{"compound": "a-InGaZnO (In:Ga:Zn = 1:4:1)", "system": "48 Ga atoms, melt-quench model no. 7, without defects", "method": "r2SCAN with semicore states", "remark": "such values missed their lab check; a learned potential made the glass", "mean abs(C_Q) of Ga-71 over all sites [MHz]": 18.7, "mean absolute ⁷¹Ga quadrupolar coupling constant C_Q over the 27 sites coordinated by 4 O atoms [MHz]": 19.8, "mean absolute ⁷¹Ga quadrupolar coupling constant C_Q over the 18 sites coordinated by 5 O atoms [MHz]": 18.0, "mean absolute ⁷¹Ga quadrupolar coupling constant C_Q over the 3 sites coordinated by 6 O atoms [MHz]": 14.0}
{"compound": "a-InGaZnO (In:Ga:Zn = 1:1:4)", "system": "12 Ga atoms, melt-quench model no. 5, without defects", "method": "r2SCAN with semicore states", "remark": "such values missed their lab check; a learned potential made the glass", "mean abs(C_Q) of Ga-71 over all sites [MHz]": 13.3}
{"compound": "amorphous In-Ga oxide (In:Ga = 1:5)", "system": "60 Ga atoms, defect-free, quenched sample 6", "method": "LAK on r2SCAN geometries", "remark": "such values missed their lab check; a learned potential made the glass", "mean abs(C_Q) of Ga-71 over all sites [MHz]": 15.8, "mean absolute ⁷¹Ga quadrupolar coupling constant C_Q over the 41 sites coordinated by 4 O atoms [MHz]": 16.2, "mean absolute ⁷¹Ga quadrupolar coupling constant C_Q over the 19 sites coordinated by 5 O atoms [MHz]": 15.0}